Relaxed structures from a DFT study of Ca on Y's site next to Ge on Y's site in Y2O3 (Ia-3)

They can include metastable forms and reference structures, such as a clean host or a free molecule. Learned potentials proposed many of the starting structures, and made any amorphous part.

A periodic cell (CaGeO96Y62), relaxed in DD-r2SCAN (26.7% exact exchange):
160
Lattice="0 -10.5661 -10.5661 10.5661 0 10.5661 -10.5661 -10.5661 0" pbc="T T T"
O -1.61 -11.838 -9.41
O -4.128 -14.273 -9.299
O -6.543 -17.005 -8.977
Y -7.89 -18.514 -7.938
Y -4.936 -15.886 -7.927
Y -2.643 -13.22 -7.929
Y -0.348 -10.563 -7.931
O -6.544 -14.701 -6.885
O -4.022 -11.733 -6.885
O 1.259 -9.41 -6.885
O -4.102 -17.488 -6.561
O -1.16 -12.171 -6.55
O -6.468 -19.478 -6.52
O -1.608 -9.297 -6.452
O -8.97 -17.116 -6.448
O -3.681 -14.593 -6.438
Y -5.28 -13.22 -5.623
Y 0 -7.93 -5.632
Y -2.645 -16.204 -5.293
Y -7.926 -15.517 -5.284
Y -2.647 -10.908 -5.302
Y 2.655 -10.214 -5.299
Y -5.293 -18.499 -4.94
Y 0.008 -13.199 -4.944
O -3.667 -9.296 -4.168
O -3.686 -19.866 -4.111
O -6.894 -17.114 -4.104
O -1.613 -14.556 -4.117
O 1.57 -11.81 -4.083
O -1.153 -17.437 -4.018
O -6.439 -14.252 -4.016
O -4.118 -12.173 -3.984
O 1.11 -8.973 -3.982
O -1.173 -6.915 -4.005
O -4.013 -16.989 -3.676
O -9.302 -14.701 -3.679
O 1.266 -14.681 -3.681
O -1.277 -11.685 -3.673
O 4.002 -9.409 -3.658
Y -2.613 -13.192 -2.654
Y -4.965 -10.517 -2.667
Y -2.644 -18.486 -2.641
Y -5.623 -15.84 -2.638
Y -0.342 -15.844 -2.642
Y -7.924 -13.209 -2.642
Y 2.656 -13.205 -2.646
Y 0.334 -10.604 -2.62
Y 5.626 -10.563 -2.634
Y -2.718 -7.929 -2.616
Y 2.622 -7.923 -2.63
Y -0.345 -5.309 -2.638
O -1.269 -19.973 -1.607
O 1.26 -17.004 -1.611
O -4.007 -14.616 -1.6
O -6.516 -11.724 -1.611
O 4.011 -11.714 -1.588
O 1.263 -6.442 -1.584
O -4.341 -8.816 -1.488
O -1.149 -14.222 -1.268
O -9.399 -12.171 -1.268
O 1.165 -12.175 -1.267
O 6.443 -8.958 -1.26
O 4.125 -6.882 -1.264
O -1.158 -3.71 -1.262
O -1.606 -17.096 -1.156
O -6.868 -14.571 -1.152
O 3.68 -14.571 -1.155
O -1.538 -9.672 -1.193
O -1.605 -6.605 -1.152
O 6.885 -11.838 -1.148
O 1.517 -9.311 -1.146
O -3.572 -11.643 -1.018
Y 0.001 -18.487 -0.348
Y -5.308 -13.184 -0.32
Y 5.284 -13.212 -0.337
Y -0.014 -7.929 -0.258
Y 2.643 -16.195 0.004
Y -2.639 -15.476 0.002
Y -7.903 -10.906 0.018
Y 2.637 -10.907 0.005
Ge -2.623 -10.489 -0.014
Y 7.924 -10.22 0
Y 2.645 -5.613 0.004
Y -2.643 -4.96 0.003
Y 0.018 -13.196 0.334
Y -5.265 -7.953 0.263
Y 5.285 -7.916 0.346
Y 0.004 -2.642 0.342
O -1.683 -11.645 0.996
O 1.592 -14.568 1.146
O -3.663 -9.621 1.132
O -6.833 -9.276 1.106
O 3.671 -9.295 1.146
O 6.892 -6.532 1.15
O -6.498 -12.239 1.231
O -3.677 -6.598 1.157
O 1.591 -4.007 1.16
O 1.15 -17.441 1.262
O -4.122 -14.227 1.263
O 4.117 -12.166 1.269
O 9.404 -8.96 1.261
O 1.193 -6.848 1.259
O -0.918 -8.816 1.475
O -1.266 -14.614 1.595
O 1.244 -11.73 1.598
O 6.546 -9.404 1.605
O 4.026 -6.438 1.606
O -1.274 -4.136 1.6
O 1.255 -1.142 1.597
Y 0.343 -15.846 2.638
Y 2.645 -13.216 2.647
Ca -5.603 -10.6 2.618
Y 4.937 -10.566 2.641
Y -2.569 -7.948 2.599
Y 2.643 -7.915 2.642
Y 7.924 -7.918 2.637
Y 0.35 -5.277 2.641
Y 5.627 -5.271 2.641
Y 2.644 -2.617 2.65
Y -2.685 -13.176 2.663
Y -0.312 -10.519 2.665
O -3.982 -11.728 3.719
O 1.285 -9.41 3.703
O -1.271 -6.448 3.668
O 9.297 -6.43 3.675
O 4.019 -4.129 3.684
O 1.162 -14.252 4.015
O -1.145 -12.174 3.977
O 4.132 -8.963 4.006
O 6.437 -6.873 4.013
O 1.144 -3.685 4.027
O 3.684 -11.84 4.127
O 1.602 -6.549 4.128
O 6.901 -4.005 4.109
O -1.611 -9.302 4.159
O 3.642 -1.295 4.176
Y 0.001 -7.921 4.943
Y 5.274 -2.613 4.936
Y -2.646 -10.913 5.295
Y 2.641 -10.229 5.284
Y 7.928 -5.63 5.284
Y 2.645 -4.932 5.28
Y -0.003 -13.215 5.623
Y 5.28 -7.917 5.617
O 1.602 -11.84 6.438
O 3.683 -6.548 6.438
O 8.965 -4.027 6.441
O 1.154 -8.964 6.555
O 4.128 -3.681 6.554
O 6.435 -1.608 6.573
O -1.261 -11.739 6.886
O 4.005 -9.409 6.856
O 6.557 -6.441 6.891
Y 0.347 -10.568 7.929
Y 2.642 -7.923 7.929
Y 4.933 -5.281 7.928
Y 7.925 -2.65 7.93
O 6.552 -4.139 8.973
O 4.098 -6.851 9.305
O 1.601 -9.298 9.408

A periodic cell (CaGeO96Y62, charge +2, net moment 2 μB), relaxed in r2SCAN:
160
Lattice="0 -10.6089 -10.6089 10.6089 0 10.6089 -10.6089 -10.6089 0" pbc="T T T"
O -1.618 -11.881 -9.44
O -4.151 -14.314 -9.338
O -6.576 -17.072 -8.988
Y -8.005 -18.53 -7.994
Y -4.967 -15.891 -7.953
Y -2.652 -13.259 -7.954
Y -0.33 -10.623 -7.967
O -6.287 -20.1 -6.95
O -6.585 -14.745 -6.918
O -4.033 -11.77 -6.905
O 1.306 -9.414 -6.923
O -4.189 -17.546 -6.587
O -1.157 -12.215 -6.582
O -8.967 -17.194 -6.484
O -3.703 -14.649 -6.457
O -1.594 -9.332 -6.458
Y -0.01 -7.948 -5.654
Y -5.306 -13.254 -5.646
Y -2.645 -16.25 -5.298
Y -7.949 -15.559 -5.307
Y -2.648 -10.951 -5.308
Y 2.61 -10.243 -5.3
Y 0.002 -13.287 -4.987
Y -5.238 -18.554 -4.935
O -6.891 -17.206 -4.186
O 1.634 -11.878 -4.195
O -3.677 -19.937 -4.135
O -1.609 -14.649 -4.147
O -3.7 -9.338 -4.128
O -1.16 -17.518 -4.023
O -6.465 -14.312 -4.022
O -4.15 -12.215 -4.022
O 1.158 -9.006 -4.038
O -1.154 -6.911 -4.031
O 4.046 -9.431 -3.801
O -4.04 -17.1 -3.703
O -9.333 -14.752 -3.698
O 1.28 -14.745 -3.677
O -1.262 -11.775 -3.703
Y -2.636 -13.26 -2.672
Y -4.964 -10.612 -2.65
Y 0.337 -10.608 -2.655
Y 5.647 -10.615 -2.66
Y -2.644 -7.952 -2.662
Y 2.652 -7.951 -2.656
Y -2.631 -18.57 -2.631
Y -5.654 -15.913 -2.645
Y -0.331 -15.911 -2.649
Y -7.955 -13.274 -2.646
Y 2.658 -13.266 -2.65
Y -0.34 -5.302 -2.645
O -1.244 -20.054 -1.595
O 1.281 -17.081 -1.588
O -4.043 -14.732 -1.597
O 4.028 -11.749 -1.624
O -1.278 -9.476 -1.604
O 1.276 -6.479 -1.618
O -6.563 -11.801 -1.537
O -1.167 -14.313 -1.274
O -9.449 -12.218 -1.284
O 1.154 -12.217 -1.295
O 6.465 -9.008 -1.285
O 4.148 -6.92 -1.294
O -1.161 -3.697 -1.272
O 3.697 -14.626 -1.155
O -3.681 -11.89 -1.17
O 6.91 -11.875 -1.178
O 1.607 -9.335 -1.175
O -4.13 -9.001 -1.243
O -1.606 -6.587 -1.157
O -1.605 -17.187 -1.147
O -6.888 -14.626 -1.124
Y -5.25 -13.259 -0.352
Y -0.01 -18.557 -0.324
Y 5.308 -13.253 -0.343
Y -0.003 -7.96 -0.341
Y 2.65 -16.233 -0.003
Y -2.658 -15.58 -0.005
Y -7.989 -11.009 0.01
Y 2.651 -10.948 -0.002
Y -2.649 -10.283 -0.034
Y 7.957 -10.27 0.008
Y 2.643 -5.656 0.01
Y -2.642 -4.957 0.001
Y -0.001 -13.254 0.327
Y 5.301 -7.964 0.341
Y -5.291 -7.877 0.285
Y 0.006 -2.666 0.363
O -7.163 -9.112 0.808
O 1.569 -4.07 1.119
O 1.588 -14.635 1.154
O -1.633 -11.883 1.153
O 3.695 -9.342 1.158
O -3.689 -6.61 1.16
O 6.914 -6.58 1.156
O 1.168 -17.519 1.294
O -4.184 -14.29 1.284
O 4.136 -12.218 1.27
O -1.247 -9.011 1.274
O 9.455 -8.998 1.28
O 1.152 -6.953 1.275
O -6.208 -11.709 1.522
O -1.298 -14.741 1.611
O 1.252 -11.761 1.599
O 6.58 -9.45 1.607
O 4.027 -6.479 1.608
O -1.29 -4.153 1.618
O 1.27 -1.149 1.574
O -4.233 -9.553 1.682
Y -2.651 -13.286 2.609
Y 2.648 -13.246 2.648
Ge -5.328 -10.614 2.624
Y 0.347 -5.306 2.642
Y 0.336 -15.892 2.659
Y -0.366 -10.609 2.652
Y 4.96 -10.61 2.654
Y 2.647 -7.971 2.656
Y 7.956 -7.963 2.653
Y -2.647 -7.931 2.687
Y 5.632 -5.328 2.66
Ca 2.617 -2.703 2.67
O -4.242 -11.643 3.611
O 1.253 -9.471 3.712
O -1.302 -6.485 3.696
O 9.347 -6.459 3.696
O 4.073 -4.203 3.76
O 1.145 -14.298 4.028
O -1.246 -12.212 4.027
O 4.143 -9.007 4.039
O 6.475 -6.908 4.039
O 3.689 -11.884 4.146
O -1.636 -9.338 4.144
O 6.954 -3.999 4.138
O 1.12 -3.767 4.055
O 1.597 -6.61 4.153
O 3.552 -1.448 4.446
Y 0.003 -7.964 4.973
Y 5.323 -2.758 5.009
Y -2.652 -10.938 5.331
Y 2.654 -10.27 5.308
Y 7.972 -5.649 5.306
Y 2.636 -4.976 5.291
Y -0.006 -13.263 5.643
Y 5.307 -7.958 5.649
O 1.606 -11.891 6.469
O 3.7 -6.588 6.477
O 9.006 -4.022 6.467
O 6.49 -1.608 6.545
O 1.16 -9 6.613
O 4.156 -3.705 6.598
O -1.272 -11.741 6.904
O 4.028 -9.46 6.934
O 6.588 -6.461 6.915
Y 2.668 -7.944 7.95
Y 0.341 -10.628 7.951
Y 4.974 -5.296 7.954
Y 7.966 -2.656 7.969
O 6.585 -4.138 9
O 4.16 -6.88 9.334
O 1.648 -9.339 9.51

A periodic cell (CaGeO96Y62, charge +1, net moment 1 μB), relaxed in r2SCAN:
160
Lattice="0 -10.6089 -10.6089 10.6089 0 10.6089 -10.6089 -10.6089 0" pbc="T T T"
O -1.612 -11.878 -9.441
O -4.149 -14.308 -9.338
O -6.585 -17.037 -8.988
Y -7.967 -18.585 -8.049
Y -4.968 -15.894 -7.959
Y -2.647 -13.257 -7.957
Y -0.321 -10.62 -7.967
O -6.583 -14.74 -6.909
O -4.032 -11.766 -6.904
O 1.316 -9.426 -6.912
O -6.225 -20.138 -6.838
O -4.194 -17.545 -6.585
O -1.157 -12.212 -6.581
O -8.964 -17.194 -6.482
O -3.702 -14.644 -6.458
O -1.588 -9.331 -6.458
Y 0.011 -7.946 -5.658
Y -5.307 -13.254 -5.644
Y -2.653 -16.252 -5.302
Y -7.952 -15.561 -5.304
Y -2.647 -10.947 -5.306
Y 2.62 -10.245 -5.289
Y 0.002 -13.283 -4.985
Y -5.25 -18.572 -4.946
O -6.894 -17.207 -4.18
O 1.626 -11.876 -4.182
O -3.685 -19.941 -4.136
O -1.615 -14.646 -4.15
O -3.698 -9.336 -4.126
O -1.167 -17.52 -4.03
O -6.464 -14.304 -4.015
O -4.15 -12.211 -4.02
O 1.16 -9.003 -4.029
O -1.151 -6.915 -4.028
O 4.041 -9.429 -3.769
O -4.047 -17.099 -3.707
O -9.33 -14.744 -3.688
O 1.275 -14.743 -3.681
O -1.266 -11.772 -3.699
Y -0.34 -15.913 -2.653
Y -2.644 -13.26 -2.666
Y 2.656 -13.269 -2.652
Y 0.336 -10.607 -2.651
Y 5.646 -10.618 -2.657
Y -2.65 -7.952 -2.652
Y 2.655 -7.947 -2.65
Y -2.643 -18.57 -2.635
Y -5.654 -15.904 -2.644
Y -7.957 -13.249 -2.623
Y -4.966 -10.608 -2.643
Y -0.338 -5.299 -2.642
O -1.282 -20.06 -1.606
O 1.271 -17.073 -1.602
O -4.045 -14.729 -1.592
O 4.025 -11.754 -1.621
O -1.279 -9.472 -1.601
O 1.277 -6.474 -1.612
O -6.562 -11.769 -1.513
O -1.167 -14.312 -1.274
O -9.444 -12.209 -1.282
O 1.153 -12.218 -1.29
O 6.451 -9.009 -1.283
O 4.148 -6.911 -1.288
O -1.16 -3.695 -1.269
O -1.613 -17.187 -1.158
O 3.693 -14.629 -1.158
O -3.682 -11.892 -1.162
O 6.906 -11.88 -1.174
O 1.607 -9.335 -1.167
O -4.134 -9.009 -1.238
O -1.604 -6.585 -1.154
O -6.886 -14.615 -1.116
Y -0.004 -18.575 -0.348
Y 5.306 -13.26 -0.345
Y -5.263 -13.24 -0.322
Y -0.003 -7.958 -0.339
Y 2.646 -16.244 -0.008
Y -2.658 -15.58 -0.005
Y 2.65 -10.952 0
Y -7.953 -10.875 0.039
Y -2.655 -10.28 -0.023
Y 7.955 -10.27 0.006
Y 2.645 -5.647 0.012
Y -2.645 -4.962 0.008
Y -0.001 -13.261 0.333
Y 5.301 -7.963 0.343
Y -5.348 -7.925 0.315
Y 0.028 -2.642 0.352
O -7.017 -9.149 0.983
O 1.571 -4.062 1.119
O 1.592 -14.638 1.155
O -1.628 -11.886 1.151
O 3.694 -9.341 1.157
O -3.695 -6.613 1.169
O 6.916 -6.586 1.156
O 1.165 -17.533 1.279
O -4.173 -14.307 1.283
O 4.137 -12.219 1.27
O -1.236 -9.009 1.274
O 9.456 -9.002 1.276
O 1.154 -6.944 1.273
O -1.293 -14.745 1.613
O -6.17 -11.796 1.551
O 1.254 -11.765 1.602
O 6.579 -9.45 1.609
O 4.029 -6.476 1.608
O -1.289 -4.146 1.616
O 1.288 -1.115 1.564
O -4.181 -9.58 1.712
Y -2.656 -13.283 2.61
Ge -5.346 -10.611 2.611
Y 0.346 -5.294 2.641
Y 0.353 -15.912 2.657
Y 2.649 -13.253 2.651
Y -0.368 -10.611 2.651
Y 4.959 -10.61 2.654
Y 2.645 -7.966 2.654
Y 7.964 -7.965 2.652
Y -2.658 -7.937 2.682
Y 5.639 -5.33 2.662
Ca 2.636 -2.682 2.651
O -4.239 -11.656 3.609
O 1.254 -9.467 3.693
O -1.306 -6.479 3.69
O 9.35 -6.462 3.695
O 4.077 -4.206 3.756
O 1.147 -14.298 4.03
O -1.242 -12.215 4.024
O 4.143 -9.003 4.035
O 6.479 -6.914 4.039
O 3.69 -11.882 4.142
O -1.633 -9.34 4.146
O 1.596 -6.603 4.146
O 6.958 -4.005 4.14
O 1.124 -3.754 4.052
O 3.543 -1.457 4.457
Y -0.002 -7.962 4.962
Y 5.326 -2.754 5.001
Y -2.661 -10.943 5.323
Y 2.648 -10.266 5.304
Y 7.977 -5.656 5.308
Y 2.639 -4.971 5.287
Y -0.005 -13.259 5.65
Y 5.303 -7.957 5.651
O 1.61 -11.886 6.466
O 3.698 -6.588 6.468
O 9.007 -4.029 6.469
O 6.482 -1.613 6.549
O 1.158 -8.997 6.575
O 4.153 -3.705 6.597
O -1.284 -11.752 6.895
O 4.027 -9.463 6.927
O 6.587 -6.463 6.916
Y 0.347 -10.612 7.959
Y 2.646 -7.957 7.954
Y 4.966 -5.308 7.958
Y 7.969 -2.655 7.968
O 6.582 -4.143 9.002
O 4.145 -6.89 9.327
O 1.584 -9.34 9.432

A periodic cell (CaGeO96Y62), relaxed in r2SCAN:
160
Lattice="0 -10.6089 -10.6089 10.6089 0 10.6089 -10.6089 -10.6089 0" pbc="T T T"
O -1.617 -11.888 -9.451
O -4.146 -14.33 -9.335
O -6.572 -17.071 -9.013
Y -7.922 -18.589 -7.97
Y -4.957 -15.95 -7.959
Y -2.654 -13.273 -7.962
Y -0.348 -10.606 -7.963
O -6.573 -14.762 -6.913
O -4.037 -11.779 -6.913
O 1.267 -9.45 -6.913
O -4.121 -17.558 -6.588
O -1.162 -12.22 -6.58
O -6.491 -19.558 -6.55
O -9.006 -17.187 -6.473
O -3.696 -14.65 -6.462
O -1.614 -9.332 -6.476
Y 0.001 -7.962 -5.654
Y -5.302 -13.274 -5.645
Y -2.656 -16.269 -5.314
Y -7.959 -15.58 -5.305
Y -2.658 -10.951 -5.324
Y 2.666 -10.255 -5.321
Y -5.315 -18.574 -4.961
Y 0.008 -13.253 -4.965
O -3.682 -9.332 -4.188
O -3.701 -19.944 -4.13
O -6.922 -17.185 -4.123
O -1.619 -14.613 -4.137
O 1.578 -11.859 -4.102
O -1.156 -17.507 -4.033
O -6.463 -14.309 -4.03
O -4.137 -12.223 -3.999
O 1.113 -9.009 -3.997
O -1.176 -6.942 -4.021
O -4.027 -17.056 -3.69
O -9.338 -14.762 -3.694
O 1.273 -14.742 -3.696
O -1.284 -11.731 -3.69
O 4.017 -9.449 -3.673
Y -2.655 -18.561 -2.651
Y -0.342 -15.909 -2.653
Y -7.956 -13.262 -2.653
Y 2.667 -13.258 -2.656
Y -2.623 -13.246 -2.666
Y -4.986 -10.56 -2.679
Y -5.645 -15.905 -2.649
Y 0.334 -10.647 -2.632
Y 5.648 -10.606 -2.644
Y -2.728 -7.961 -2.628
Y 2.633 -7.955 -2.641
Y -0.346 -5.33 -2.649
O -1.276 -20.056 -1.613
O 1.268 -17.071 -1.618
O -4.021 -14.678 -1.607
O -6.545 -11.769 -1.618
O 4.026 -11.76 -1.595
O 1.271 -6.465 -1.591
O -4.356 -8.854 -1.492
O -1.151 -14.281 -1.276
O -9.44 -12.221 -1.275
O 1.167 -12.224 -1.274
O 6.467 -8.994 -1.267
O 4.144 -6.91 -1.271
O -1.161 -3.725 -1.268
O -1.613 -17.168 -1.158
O -6.897 -14.628 -1.154
O 3.695 -14.628 -1.158
O -1.536 -9.71 -1.206
O -1.612 -6.634 -1.155
O 6.913 -11.888 -1.15
O 1.525 -9.346 -1.149
O -3.591 -11.698 -1.026
Y 0.001 -18.561 -0.348
Y 5.305 -13.266 -0.338
Y -5.331 -13.238 -0.321
Y -0.014 -7.962 -0.26
Y 2.653 -16.26 0.004
Y -2.65 -15.539 0.002
Y -7.934 -10.949 0.018
Y 2.648 -10.95 0.005
Ge -2.635 -10.53 -0.013
Y 7.956 -10.262 0
Y 2.655 -5.635 0.004
Y -2.653 -4.982 0.003
Y 0.018 -13.25 0.335
Y -5.287 -7.985 0.265
Y 5.306 -7.947 0.347
Y 0.004 -2.652 0.342
O -1.688 -11.7 1.007
O 1.599 -14.625 1.148
O -3.69 -9.662 1.148
O -6.861 -9.313 1.111
O 3.686 -9.33 1.149
O -6.521 -12.286 1.239
O -3.692 -6.626 1.161
O 6.92 -6.56 1.152
O 1.598 -4.021 1.162
O 1.153 -17.512 1.268
O -4.142 -14.286 1.27
O 4.136 -12.215 1.276
O 9.444 -8.996 1.268
O 1.195 -6.877 1.266
O -0.925 -8.854 1.48
O -1.273 -14.675 1.602
O 1.251 -11.775 1.605
O 6.575 -9.444 1.612
O 4.04 -6.461 1.613
O -1.281 -4.155 1.607
O 1.263 -1.145 1.604
Y 0.344 -15.911 2.649
Ca -5.623 -10.642 2.628
Y -2.581 -7.98 2.612
Y 7.956 -7.95 2.647
Y 2.656 -13.269 2.658
Y -2.697 -13.231 2.675
Y -0.312 -10.563 2.676
Y 4.958 -10.609 2.652
Y 2.654 -7.947 2.653
Y 0.35 -5.297 2.651
Y 5.649 -5.292 2.652
Y 2.656 -2.626 2.66
O -3.999 -11.773 3.735
O 1.292 -9.45 3.718
O -1.278 -6.473 3.682
O 9.332 -6.454 3.689
O 4.033 -4.146 3.699
O 1.165 -14.309 4.029
O -1.148 -12.224 3.992
O 4.15 -8.999 4.02
O 6.461 -6.901 4.028
O 1.147 -3.699 4.041
O 3.699 -11.89 4.146
O 1.608 -6.577 4.146
O 6.929 -4.019 4.129
O -1.618 -9.338 4.179
O 3.659 -1.299 4.192
Y 0.001 -7.953 4.965
Y 5.295 -2.624 4.957
Y -2.657 -10.956 5.316
Y 2.652 -10.272 5.305
Y 7.961 -5.652 5.305
Y 2.656 -4.953 5.302
Y -0.003 -13.269 5.645
Y 5.301 -7.949 5.638
O 1.609 -11.89 6.462
O 3.698 -6.576 6.462
O 9.001 -4.041 6.466
O 1.156 -9.001 6.583
O 4.147 -3.695 6.582
O 6.458 -1.614 6.602
O -1.268 -11.785 6.915
O 4.019 -9.448 6.885
O 6.585 -6.466 6.921
Y 0.348 -10.611 7.961
Y 2.652 -7.955 7.961
Y 4.954 -5.302 7.96
Y 7.957 -2.661 7.963
O 6.581 -4.157 9.009
O 4.118 -6.88 9.341
O 1.607 -9.333 9.448
